Computed values

| crystal | system | theory | remark | result |
|---|---|---|---|---|
| amorphous InGaZnO4 | O atom (bonded to 1 In, 1 Ga and 2 Zn; 3.43 Å from the defect) at an O vacancy holding two H (charge +2; as one H on metal and a hydroxyl; the missing O was bonded to 3 In and 1 Ga; nearest metals In at 2.1 Å, In at 2.2 Å, Ga at 2.3 Å, In at 2.4 Å and Ga at 3.4 Å) | r2SCAN | not checked against measurements; a learned potential made the glass; without the cell's charged background, about 0.2 eV higher per unit of positive charge; with the core hole its sign may differ | initial-state O 1s binding-energy shift (relative to its element's mean in the defect-free film) 0.35 eV; initial-state O 1s binding-energy shift (relative to the same atom without the defect) 0.32 eV |
| a-SiO2 slab with 4.1 surface OH per nm² | reaction [C4H9O3P]H* + RuO4 → [C4H9O3P]ORuO2(OH)* at a full inhibitor layer of butylphosphonic acid (bound by BuPO3H2 + OH* → PC4H10O3* + H2O; 3.4 per nm²), cell footprint 1.45 nm² | r2SCAN+rVV10 | one patch of a glass that a learned potential made; the slab has a lower form | Bader charge of the reacting C atom at the transition state -0.07 e; Bader charge of the reacting H atom at the transition state 0.40 e |